Simulation summary

Crystal & Symmetry & Case & Method & Remark & Result \\
\hline
monoclinic SrGe$_2$I$_6$ & C2/m, No. 12 & +2% biaxial strain parallel to (001) & DFT-LDA & - & volume per atom 37 Å3/atom \\
tetragonal CoPtPd$_2$ & I$\bar{4}$m2, No. 119 & lattice fixed to that of CoPtNi$_2$ & r2SCAN meta-GGA & - & magnetic moment per atom 0.7 μB per atom \\
triclinic InAl$_2$Ga$_2$Sb$_5$ & P1, No. 1 & - & DFT (PBEsol) & - & conduction-band effective mass 0.03 m₀ \\
HfPd4Ga3 & R-3m & - & r2SCAN meta-GGA & - & volume per atom 15 Å3/atom \\
trigonal Mg$_2$CdZnS$_4$ & P3m1, No. 156 & -1.2% biaxial strain parallel to (0001) & DFT (PBEsol) & - & conduction-band effective mass 0.21 m₀ \\
hexagonal Ti$_2$TaC & P6$_3$/mmc, No. 194 & pressure: 5 GPa & r2SCAN meta-GGA & - & relative change in volume ΔV/V$_0$ -2.684 % \\
AlGa3O6 & R3 & +3% biaxial strain in the (0001) plane, other dimensions held & GLLB-SC & doubtful & orientationally averaged effective hole mass (harmonic average) 1.935 m₀ \\
orthorhombic Ti$_3$Rh$_6$SnGe$_2$ & Immm, No. 71 & - & r2SCAN meta-GGA & - & a 4.011 Å; length of lattice vector b 7.217 Å; c-axis length 12.07 Å; density ρ 9.742 g cm⁻³; mean nearest-neighbour (NN) spacing 2.634 Å \\